We ran r²SCAN on substitutional Mn on Al sites at the (101)[010] symmetric tilt grain boundary of θ-phase CuAl2 (one segregated atom for every 0.92 nm² of boundary) (remark: not checked against measurements; a lower structure of the clean boundary exists) and found that its segregation energy from a substitutional site in bulk CuAl2 (negative if bound) (most stable site) is -0.13 eV.